Simulation summary

| Formula | Case | Method | Remark | Result |
|---|---|---|---|---|
| low-density amorphous InGaZnO4 (5.24 g/cm³) | O atom (bonded to 1 In, 1 Ga and 1 Zn; 2.63 Å from the defect) at interstitial H (charge -1; as H on metal; nearest metals Zn at 1.6 Å, Zn at 1.7 Å, Ga at 3.0 Å, In at 3.1 Å and Zn at 3.1 Å) | r2SCAN | such values missed their lab check; a learned potential made the glass; usually not the lowest form at this charge; includes a lasting rearrangement of the glass | nuclear quadrupole coupling constant C_Q of ¹⁷O 5.09 MHz; ηQ 0.54 |
| anatase TiO2 with 1 Mg for Ti and 1 O vacancy in 12 formula units | lowest arrangement found, stress-free, space group P1, the ideal anatase cell's axes a ≤ b | PBEsol on r2SCAN+rVV10 geometries | not checked against measurements | average a-axis dynamical effective charge of oxygen -3.11 e; mean Born charge of oxygen in the b direction -2.82 e; average Born effective charge of O along the c axis -2.72 e |
| substitutional nitrogen impurity (N_O) in amorphous In-Ga-Zn-O of composition In:Ga:Zn = 2:1:3 | O site, d(O–Zn) = 1.98, 2.02 Å and d(O–In) = 2.07, 2.23 Å in the defect-free cell, EF = E_CBM, chemical potentials from ½N2 and ½O2 | HSE06 | a learned potential made the glass; not checked against measurements, and a related check on crystals missed; a single hole may be bound too weakly; one site in one model | energy of formation for charge state 0 5.03 eV |
| gaseous Al(tBu)3 | name: tris(tert-butyl)aluminium | PBE0-D3(BJ)//ωB97X-D3(BJ) | - | vertical IE 7.87 eV; adiabatic IP 7.21 eV |
| bare TiN(100) | reaction [CH3O]* + Mo(NtBu)2(NMe2)2 → NMe2* + [CH3O]Mo(NtBu)2(NMe2) (Mo(NtBu)2(NMe2)2 = bis(tert-butylimido)bis(dimethylamido)molybdenum) at a full inhibitor layer of trimethoxy(propyl)silane (bound by Si(nPr)(OMe)3 → SiC5H13O2* + CH3O*; 1.7 per nm²), 1.78 nm² cell | rev-vdW-DF2//r2SCAN+rVV10 | not checked against measurements | energy of the adsorbed products relative to the separated reactants 0.45 eV; reaction energy from the separated reactants to the separated products 0.73 eV |
| gaseous MoMeCl5 | name: pentachloro(methyl)molybdenum | binary-encounter-Bethe (BEB) theory on Hartree-Fock orbitals with an ωB97M-V threshold | not checked against measurements; Hartree-Fock's electronic state may differ from DFT's | total electron ionization cross section at 10 eV 0.00552 Å²; total electron ionization cross section at 12 eV 0.303 Å²; total electron ionization cross section at 15 eV 2.31 Å²; total electron ionization cross section at 20 eV 7.46 Å²; total electron ionization cross section at 30 eV 14.6 Å²; total electron ionization cross section at 50 eV 20.5 Å² |
| zinc-blende SiGe | rhodium on the silicon site, atomically ordered alloy, global-minimum geometry for each charge state q | HSE06 | the same atoms are lower as another defect; not checked against measurements | donor level (1+/0) above Ev 0.50 eV; pressure derivative of the (+1/0) level position above the valence-band maximum -2 meV/GPa; ∂(E_CBM − ε(+1/0))/∂P -16 meV/GPa |
| polar Pca2₁ phase of Hf0.5Zr0.5O2 with 3.12 cat.% Sc and 3.12 cat.% Ta | 0 GPa, Hf15Zr15ScTaO64 quasirandom supercell, single configuration, single domain, 1-axis on the long axis, 3-axis on the polarization vector as defined from cubic fluorite | r2SCAN | not checked against measurements | elastic constant C44 91 GPa; elastic constant C55 87 GPa; elastic constant C66 128 GPa |